Calculated properties

A15 Mo3Al (Pm-3n) was studied in RPBE, where its formation energy equals -0.23 eV/atom.

Within DFT-r2SCAN, rock-salt CaSe (Fm-3m) is found to have a formation energy of -2.33 eV/atom. Experimentally, it has a formation enthalpy of -88 kcal/mol (298 K).

Within RPBE, infinite-layer LaNiO$_2$ is found to have a formation energy of -2.00 eV/atom.

Within HSE06+D3, fluorapatite (calcium fluoride phosphate) is found to have a formation energy of -3.22 eV/atom. When it is measured, the formation enthalpy is -6888 kJ/mol (hexagonal).